gaseous AlBr3(PMe3), name: tribromo(trimethylphosphine)aluminium by ωB97X-D3(BJ) → Al-Br distance (center to ligand) 2.274 Å, Al-P distance 2.371 Å, Br-Al-Br angle 116 degrees, Br-Al-P angle 102 degrees
gaseous AlBr3(C2H4) by PBE0-D3(BJ) → Al-Br distance (centre to ligand) 2.260 Å, Al-C distance (centre to ligand) 2.521 Å, intrinsic atomic orbital charge on the central Al 0.80 e, Bader charge on the central Al 2.33 e
the reactant complex of the gas-phase ligand exchange MoO2Br2 + AlI3 → MoO2BrI + AlBrI2, singlet by ωB97X-D3(BJ) → Al-Br distance (bond that the reaction forms) 4.37 Å, Al-Br Mayer bond order (bond that the reaction forms) 0.00
the transition state of the gas-phase ligand exchange BBr3 + AlCl3 → BBr2Cl + AlBrCl2, singlet path, step 1 of 2 by ωB97X-D3(BJ) → Al-Br distance (bond that the reaction forms) 2.51 Å, Al-Br Mayer bond order (bond that the reaction forms) 0.56
intermediate in the gas-phase ligand-exchange reaction NbBr5 + AlH3 → NbHBr4 + AlH2Br, singlet spin state, old bonds retained alongside the new by ωB97X-D3(BJ) → Al-Br distance (bond that the reaction forms) 2.38 Å, Al-Br Mayer bond order (bond that the reaction forms) 0.69
intermediate in the gas-phase ligand-exchange reaction ScBr3 + AlI3 → ScBr2I + AlBrI2, singlet spin state, old bonds retained alongside the new by ωB97X-D3(BJ) → Al-Br distance (bond that the reaction forms) 2.42 Å, Al-Br Mayer bond order (bond that the reaction forms) 0.68
product complex of the vapor-phase ligand redistribution NbBr5 + AlI3 → NbBr4I + AlBrI2, S = 0 by ωB97X-D3(BJ) → Al-Br distance (bond that the reaction forms) 2.38 Å, Al-Br Mayer bond order (bond that the reaction forms) 0.72
product complex of the vapor-phase ligand redistribution TiBr4 + Al(C2H5)3 → Ti(C2H5)Br3 + Al(C2H5)2Br, S = 0 by ωB97X-D3(BJ) → Al-Br distance (bond that the reaction forms) 2.43 Å, Al-Br Mayer bond order (bond that the reaction forms) 0.61
the product complex of the gas-phase ligand exchange TaBr5 + AlCl3 → TaBr4Cl + AlBrCl2, singlet by ωB97X-D3(BJ) → Al-Br distance (bond that the reaction forms) 2.23 Å, Al-Br Mayer bond order (bond that the reaction forms) 1.23
the reactant complex of the gas-phase ligand exchange MoBr4 + Al(CH3)2Cl → MoBr3Cl + Al(CH3)2Br, triplet by ωB97X-D3(BJ) → Al-Br distance (bond that the reaction forms) 2.46 Å, Al-Br Mayer bond order (bond that the reaction forms) 0.47
intermediate in the gas-phase ligand-exchange reaction SiBr4 + AlH(CH3)2 → SiHBr3 + Al(CH3)2Br, singlet spin state, old bonds retained alongside the new by ωB97X-D3(BJ) → Al-Br distance (bond that the reaction forms) 2.46 Å, Al-Br Mayer bond order (bond that the reaction forms) 0.57
the product complex of the gas-phase ligand exchange NbBr5 + AlH3 → NbHBr4 + AlH2Br, singlet by ωB97X-D3(BJ) → Al-Br distance (bond that the reaction forms) 2.26 Å, Al-Br Mayer bond order (bond that the reaction forms) 1.15